First-principles data

## rhombohedral MoRbO$_2$ [R-3m]
r2SCAN+U results
calculated bandgap energy: 3.19 eV

## monoclinic CuGe$_2$O$_5$ [P2/m]
r²SCAN results
heat of formation: -1.54 eV/atom

## trigonal WBeN$_2$ [P3m1]
r²SCAN results
mean atomic volume: 9.0 Å^3/atom

## monoclinic GeSi$_3$O$_8$ [Cc]
r²SCAN results
density ρ: 3.33 g/cm³
E$_{coh}$: 6.07 eV/atom

## rhombohedral HfLa$_2$O$_4$ [R-3m]
r²SCAN results
heat of formation: -3.40 eV/atom

## triclinic SnGeO [P-1]
r2SCAN+rVV10 results
mean atomic volume: 19.4 Å^3/atom

## hexagonal Cr$_2$O$_3$ [P6$_3$22]
r2SCAN+U results
heat of formation: -2.33 eV/atom
measured: Cr2O3 (R-3c): formation enthalpy = -1139.7 kJ/mol (298 K)

## CaAl4As4S [P3m1]
r²SCAN results
mean atomic volume: 23.0 Å^3/atom

## monoclinic HgYbO$_2$ [P2/c]
HSEsol results
remark: the magnetic order is undecided
highest magnetic moment on any atom: 0.97 Bohr magnetons
saturation magnetic polarisation J$_s$: 0.00 T
magnetic energy difference ΔE = E$_{other}$ − E$_{FM}$ (lowest-energy other order): 0.0 meV per magnetic atom

## tetragonal V$_3$Sc$_5$Ca [P4/nmm]
r²SCAN results
heat of formation: 0.11 eV/atom

## Na3FeAs2 [Ibam]
r²SCAN results
modulus of rigidity (G): 17 GPa
Young modulus: 43 GPa

## rhombohedral CuBiO$_3$ [R3m]
a learned potential, on a structure that the potential relaxed and DFT didn't results
mean atomic volume of the structure optimised with a machine-learned potential and not with DFT: 11.70 Å^3/atom
MLFF formation energy E$_{form}$ of the MLFF-optimised structure without DFT re-optimisation: -0.783 eV/atom
ML-potential decomposition energy (negative if stable, structure relaxed by the potential and not by DFT): 145 meV per atom

## tetragonal Mn$_2$Y$_2$O$_3$Se$_2$ [I4/mmm]
r²SCAN results
modulus of rigidity (G): 41 GPa
Young modulus: 108 GPa

## monoclinic Zr$_2$N [C2/c], spin polarisation off
r²SCAN results
mean atomic volume: 16.2 Å^3/atom

## rhombohedral AlGaPd [R-3m], (0001) surface plane
r²SCAN results
surface energy per unit area: 0.92 J/m2

## InVO4 [P-1]
r²SCAN results
density ρ: 5.61 g/cm³
E$_{coh}$: 5.30 eV/atom
measured: InVO4 (phase not stated): density = 4.61 g/cm³ (crystalline phase)